Simulation summary

At the r²SCAN level, tetragonal CaMg4Si2 in P42/mnm shows an avg. Im ε_inter for λ from 800 to 2500 nm of 22.

According to r²SCAN, tetragonal Ho2InGe2 in P4/mbm has a shear modulus μ of 33.6 GPa, an elastic modulus (E) of 87.8 GPa, a Poisson ratio (ν) of 0.31, a density of 8.79 g/cc, a modulus of hydrostatic compression of 74.3 GPa and a universal anisotropy of 1.1.

At the r2SCAN+rVV10 level, monoclinic Na2PuZrTe4 in P2/m shows a magnetic moment per atom of 0.00 Bohr magnetons per atom.

At the r²SCAN level, tetragonal TaNi9Si2 in P4/mmm shows an imaginary dielectric function ε2 (interband only) at 0.5 eV of 20, an imaginary dielectric function ε2 (interband only) at 0.75 eV of 45, an imaginary dielectric function ε2 (interband only) at 1 eV of 53, an imaginary dielectric function ε2 (interband only) at 1.25 eV of 53, an imaginary dielectric function ε2 (interband only) at 1.5 eV of 54 and an imaginary dielectric function ε2 (interband only) at 2 eV of 29.